First-principles data

Crystal; Space group; System; Theory; Remark; Result
MgBe2P2; P-3m1; -; GGA-PBEsol; -; bulk modulus 93 GPa
C1 Ru1 Ti1; Pmn2_1; -; WC; -; density of electronic states g(E) within roughly 0.2 eV on either side of the Fermi level 0.505 states/eV per atom
As2 C2 Hf1 W3; P3m1; -; GGA-PBEsol; -; heat of formation -0.21 eV per atom
C1 Hf1 S1 V1; P-6m2; using the HfNbCS cell parameters; HISS; -; density of electronic states g(E) within roughly 0.2 eV on either side of the Fermi level 0.312 states/eV per atom
C5 V6; C2/m; using the Nb6C5 cell parameters; r²SCAN; -; density of electronic states g(E) within roughly 0.4 eV on either side of the Fermi level 0.646 states/eV per atom
Ga2 Zn1 Zr1; P4/mmm; -; r²SCAN; -; heat of formation -0.53 eV per atom
BaRuAsO6; P312; -; r²SCAN; not the ground state; heat of formation -1.78 eV per atom
Mg2 S1 Se1; R-3m; -; revPBE0; -; calculated band gap 3.71 eV
Bi2 Ge1 In2; C2/m; -; GGA-PBEsol; -; min. optical phonon freq. at Γ (imag. as negative) 22.17 cm-1
Ga1 In5 S8; I-4; at 2 gigapascals; HISS; -; calculated band gap 0.00 eV
Mg2 S3 Se1 Sr2; Pmm2; -; MS1; -; cell volume per atom 24.4 Å³ per atom
Pd8 Ti1 V1; P4/m; -; DFT-LDA; doubtful: it includes the strain energy of another functional's geometry; TiPd4–VPd4 mixing energy (I4/m endmembers as reference) 13.34 meV atom⁻¹